Simulation summary

Calculations on Cs3SnCl6 in P21/c with r²SCAN+rVV10 yield a mean net atomic charge of Cs from Bader analysis of 0.87 e, a mean net atomic charge of Sn from Bader analysis of 1.70 e and a mean net atomic charge of Cl from Bader analysis of -0.72 e.